Computed values

We ran LAK on r²SCAN geometries on an O atom (bonded to 2 In and 1 Ga; 3.93 Å from the defect) at an O vacancy holding one H (charge +1; as H on metal; the missing O was bonded to 1 In and 2 Ga; nearest metals In at 2.0 Å, Ga at 2.7 Å, Ga at 2.9 Å, Zn at 3.2 Å and Zn at 3.3 Å) in low-density amorphous structure of InGaZnO4 at 4.75 grams per cubic centimetre (remark: such values missed their lab check; a learned potential made the glass; includes a lasting rearrangement of the glass) and found that its ¹⁷O QCC (C_Q) is 4.96 MHz.